Simulation summary

Crystal & lab value & Theory & Result \\
\hline
cubic titanium tetrabromide & a = 11.25 Å (cubic, SnI4 type) & MS2 & unit-cell parameter a 11.713 Å \\
α-Sb$_{5}$O$_{7}$I & - & optB88-vdW & unit-cell parameter a 6.858 Å; lattice parameter b 12.713 Å; lattice constant c 13.588 Å; angle between the a and c axes 121.27 degrees \\